formula  symmetry  system  theory  remark  net magnetic moment of the simulation cell (spin only) [Bohr magnetons]  largest local magnetic moment (spin contribution) [Bohr magnetons]
YTlGeBr6  P312  neutral Tl interstitial, 27-atom cell  MGGAC  -  0.996  0.145
RuAgCuO4  Imma  Ir substituting for Ru, 1 in 4  HSE06  doubtful  7  2.072
francium rubidium telluride FrRb3Te2  P-4m2  neutral Rb vacancy (site 3 of 3), supercell of 24 atoms  r2SCAN  -  1  0.178
magnesium copper oxide MgCu2O4  I4_1/amd  neutral Mg vacancy, supercell of 28 atoms  PBEsol  -  2  0.258
NaTl2AlF6  Fm-3m  Zn substituting for Tl, 1 in 8  MS-B86bl  -  0.999  0.418
chalcopyrite ZnSiP2  I-42d  Ir substituting for Si, 1 in 10  r2SCAN  -  1  0.286
ordered Hg0.25Zn0.75S0.625Se0.375  R3m  As incorporated on the Se sublattice (site 1 of 3), 1 of 9 replaced  r2SCAN+D3(BJ)  doubtful  0.250  0.062
elpasolite CuF6NaRb2  -  Cd incorporated on the Cu sublattice, 1 of 4 replaced  optB86b-vdW  doubtful: the moment doesn't fit the electron count, so bands are partly filled on this k-mesh  6.508  1.015
YInI6  -  neutral Y vacancy in a sheet, 32-atom cell  r2SCAN+D3(BJ)  -  3  0.379
Bi2O10Se3  C2/c  Ni incorporated on the Se sublattice (3-fold site), 1 of 6 replaced  mBEEF  -  4  1.908
TaMnFeSn intermetallic  F-43m  neutral Fe-on-Sn antisite defect, supercell of 32 atoms  r2SCAN  doubtful: the moment doesn't fit the electron count, so bands are partly filled on this k-mesh  38.96  3.130
BiSeI  Pnma  Te substituting for I, 1 in 8  TPSS  -  1  0.381